Compound & Space group & System & Functional & Remark & Result \\
\hline
α-cristobalite SiO2(101) with 4.9 single silanols per nm² & - & band of the antisymmetric Ga-O stretch of OH bonded to Ga (one mode per cell) at the reacting site before the step Ga-O-H* + HfCl4 → Ga-O-HfCl3* + HCl (earlier: GaMe3 binds at O-H and loses Me as CH4, then H2O replaces the grafted group's Me with OH, releasing CH4 (twice)), 1.6 nm² cell & r2SCAN+rVV10 & - & d$_{avg}$ of the bonds involved in the stretching mode 1.806 Å; bond-projected interatomic force constant in Cartesian coordinates 18.2 eV/Å² \\
monoclinic ZrO2 & P21/c & Ge on Zr's site next to Ge on Zr's site, in its lowest form at each charge & DD-r2SCAN & its two charges lie on unlike sites or axes; not checked against measurements & (+1/0) thermodynamic transition level above the valence band edge 1.17 eV; pressure coefficient of ε(+1/0) − E$_V$ 15 meV/GPa; pressure coefficient of the depth of the (+1/0) charge transition level below the conduction band edge -13 meV/GPa \\
wz-Al$_{0.67}$Sc$_{0.33}$N:Zn,Si with 4.17% Zn and 4.17% Si as percentages of all cation sites & - & zero stress, single Al$_{28}$Sc$_{16}$Si$_2$Zn$_2$N$_{48}$ SQS, homogeneous polarization switching via the nonpolar h-BN-like phase & DFT-LDA & the same calculation in r2SCAN+rVV10 missed its lab check; real films switch at far lower fields & intrinsic coercive field from max. dE/dP along the path, forward switching 8.1 MV/cm; intrinsic switching field from the maximum slope of the energy path, backward 8.1 MV/cm \\
the transition state of the gas-phase ligand exchange Pt(acac)2 + BCl3 → Pt(acac)Cl + BCl2OC(CH3)(CHC(CH3)(O)) & - & singlet path, step 2 of 2; acac: acetylacetonate & ωB97X-D3(BJ) & - & r(Pt–O) of the scissile bond 2.03 Å; Mayer bond order of the Pt–O bond broken in the reaction 0.45; r(B–Cl) of the scissile bond 2.84 Å; Mayer bond order of the B–Cl bond broken in the reaction 0.19; r_Pt–Cl (bond formed during the reaction) 2.29 Å; MBO(Pt–Cl) for the bond formed during the reaction 0.75 \\
zinc-blende InP & F-43m & C on P's site next to a vacancy of P, charge +1, spin 1/2, about Cs symmetry, nucleus: In with 4 P at 2.55 to 2.59 Å, 4.11 Å from the atom with the most spin, mean of 2 alike & r2SCAN on HSE06 geometries & this charge is never the stable one; the isotropic part lacks core polarization; in a test radical the isotropic part was over 25% off the all-electron value & isotropic part of the ¹¹⁵In hyperfine interaction 54.5 MHz; anisotropic ¹¹⁵In hyperfine interaction constant b (A∥ = a + 2b) 3.73 MHz \\
β-Si3N4(0001) with 6.0 F and 6.0 NH per nm² & - & C atom (bonded to 3 H and Al; one of 3 alike) of intact adsorbed AlMe3, coverage 0.67 per nm² & HSE06 ΔSCF on r2SCAN+rVV10 geometries & its lab check passed, but had no case like this; at best metastable, as a reacted form is lower & C 1s core-level binding energy (CLBE, from the surface's pre-adsorption vacuum level, aligned to one measured peak) 288.17 eV \\
ferroelectric orthorhombic HfO$_2$ & - & defect pair of aluminum incorporated on the hafnium sublattice and tantalum incorporated on the hafnium sublattice, charge +1, spin 1/2, about C1 symmetry, nucleus: Hf with 7 O at 2.04 to 2.26 Å, 3.68 Å from the atom with the most spin & r2SCAN on HSE06 geometries & the electron may be partly the host's own & net spin within the atom's Voronoi cell -0.001 electrons \\
zinc-blende Si$_{0.5}$Ge$_{0.5}$ & F$\bar{4}$3m & iridium incorporated on the silicon sublattice, ordered alloy, q = 0, S = 1/2, approximately C_3v symmetry & PBEsol on HSE06 geometries & - & total net spin on germanium atoms 0.41 electrons; total net spin on iridium atoms 0.16 electrons; total net spin on silicon atoms 0.43 electrons \\
reaction 1/2 [Cu(iPr-amd)]2(g) + 2 Al(CH3)3(g) → CuAl(s) + Al(iPr-amd)(CH3)2(g) + 1/2 CH2CCH2(g) + 5/2 CH4(g) & - & iPr-amd: N,N'-diisopropylacetamidinate & ωB97M(2) with measured sublimation enthalpies and rev-vdW-DF2's formation energy of the solid & the same calculation in ωB97M-V missed its lab check & reaction enthalpy ΔH at T = 298 K -2.22 eV \\
isolated Cu adatom on Al(111) whose top layer contains Ti at a fraction of 1/4 & - & - & GGA-PBEsol & not checked against measurements; the adatom is metastable, as it's lower once it enters or rearranges the surface; the added element's arrangement is assumed & lowest-barrier direction's hop activation energy 0.196 eV \\
clean Ir(111) & - & band of the umbrella of CH3 bonded to Pt (the higher in wavenumber of 2 such; one mode per cell) at the reacting site after the step Pt(MeCp)Me3 → C9H15Pt* + H* (Pt(MeCp)Me3 dissociates at a C-H bond of the ring's methyl), cell area 1.0 nm² & r2SCAN+rVV10 & not checked against measurements; the product may have lower forms & infrared intensity per cell for polarization perpendicular to the surface 40 km/mol \\
2H-WSe$_2$ & - & rhenium incorporated on the tungsten sublattice, total spin moment of 0 μB in the +1 charge state and 1 μB in the 0 charge state & r2SCAN meta-GGA & such values missed their lab check & Franck–Condon shift d$_{FC}$ in charge state +1, from the geometry of charge state 0 0.21 eV; Huang–Rhys factor for lattice relaxation after the charge-state change 0 → +1, evaluated in charge state +1 14; ħΩ (charge +1, +1/0 configuration coordinate) 15 meV; ħΩ (charge 0, +1/0 configuration coordinate) 12 meV; emission bandwidth at 0 K for hole capture by a center of charge 0 0.14 eV \\
HCOOH* → CHOH* + O* reaction on toluene-precovered (1.1 toluene/nm²) Mo(110) & - & surface cell area 1.75 nm² & r2SCAN+rVV10//rev-vdW-DF2 & the same calculation in rev-vdW-DF2 missed its lab check on clean surfaces' barriers; any barrier to entering the layer is left out & E$_a$,app (from the gas-phase reactant) -1.43 eV \\
a-GaZnO (Ga:Zn = 5:1) & - & O atom (bonded to 3 Ga and 1 Zn; 3.19 Å from the defect) at interstitial H (charge -1; as a hydroxyl; nearest metals Zn at 2.5 Å, Ga at 2.5 Å, Zn at 2.6 Å, Ga at 2.8 Å and Ga at 3.0 Å) & LAK on r2SCAN geometries & such values missed their lab check; a learned potential made the glass; metals trap two of the electrons & NQCC C_Q for ¹⁷O -2.56 MHz \\
α-PbO2-type TiO2 with 1 Ce for Ti in 16 formula units & - & stress-free, space group C2 & HSE06 on r2SCAN+rVV10 geometries & not checked against measurements; the α-PbO2-type cell's phonons weren't tested & computed E$_{gap}$ 4.0 eV \\
adsorbed N(CH$_3$)$_2$ on Al-terminated Al$_3$Ta(110) carrying 8.6 pre-adsorbed O per nm² & - & surface cell area 1.4 nm² & r2SCAN+rVV10//rev-vdW-DF2 & the same calculation in rev-vdW-DF2 missed its lab check on clean surfaces; the surface itself rearranges; the layer rearranges into a lower form than its reference; the search may have missed a lower arrangement of the layer & ΔE$_f$ (vs. CH$_4$(g), NH$_3$(g), H$_2$(g)) 0.07 eV; adsorption energy difference from the bare surface (positive if weaker) -0.76 eV \\